Simulation summary

At the r2SCAN level, an O atom (bonded to 2 In and 1 Ga; 3.21 Å from the defect) at an O vacancy holding one H (charge +1; as H on metal; the missing O was bonded to 1 In, 2 Ga and 1 Zn; nearest metals Ga at 1.8 Å, In at 2.0 Å, Ga at 2.5 Å, Zn at 2.6 Å and Ga at 3.7 Å) in amorphous indium gallium zinc oxide with an atomic ratio of In:Ga:Zn = 1:2:1 (remark: not checked against measurements; a learned potential made the glass; without the cell's charged background, about 0.2 eV higher per unit of positive charge; with the core hole its sign may differ) shows an initial-state O 1s binding-energy shift (relative to its element's mean in the defect-free film) of -0.23 eV and an initial-state O 1s binding-energy shift (relative to the same atom without the defect) of 0.14 eV.
At the r2SCAN level, an O atom (bonded to 2 In and 1 Zn; 3.31 Å from the defect) at an O vacancy holding two H (charge 0; as two H on metals; the missing O was bonded to 1 In, 1 Ga and 2 Zn; nearest metals In at 1.9 Å, Ga at 2.0 Å, Zn at 2.1 Å, Zn at 2.2 Å and Zn at 3.6 Å) in amorphous In-Ga-Zn oxide (In:Ga:Zn = 2:1:1) (remark: not checked against measurements; a learned potential made the glass; with the core hole its sign may differ) shows an initial-state O 1s binding-energy shift (relative to its element's mean in the defect-free film) of -0.46 eV and an initial-state O 1s binding-energy shift (relative to the same atom without the defect) of 0.01 eV.
At the r2SCAN level, an O atom (bonded to 1 In and 3 Zn; 3.57 Å from the defect) at interstitial H (charge -1; as a hydroxyl; nearest metals Zn at 2.3 Å, Zn at 2.4 Å, Zn at 2.5 Å, In at 2.5 Å and Zn at 2.7 Å) in amorphous indium gallium zinc oxide with an atomic ratio of In:Ga:Zn = 2:1:3 (remark: not checked against measurements; a learned potential made the glass; it may ionize in a larger cell; metals trap two of the electrons, and in HSE06 such forms are almost never as stable as charge +1; includes a lasting rearrangement of the glass; without the cell's charged background, about 0.2 eV higher per unit of positive charge; with the core hole its sign may differ) shows an initial-state O 1s binding-energy shift (relative to its element's mean in the defect-free film) of 0.20 eV and an initial-state O 1s binding-energy shift (relative to the same atom without the defect) of -0.37 eV.
According to r2SCAN, an O atom (bonded to 1 In and 2 Ga; to 1 In and 3 Ga without the defect; 2.06 Å from the defect) at an O vacancy holding two H (charge 0; as two H on metals; the missing O was bonded to 2 Ga and 1 Zn; nearest metals Ga at 1.9 Å, Zn at 2.1 Å, Ga at 2.5 Å, Ga at 3.1 Å and Zn at 3.4 Å) in amorphous-phase InGaZnO4 (remark: not checked against measurements; a learned potential made the glass; with the core hole its sign may differ) has an initial-state O 1s binding-energy shift (relative to its element's mean in the defect-free film) of 0.14 eV and an initial-state O 1s binding-energy shift (relative to the same atom without the defect) of 0.40 eV.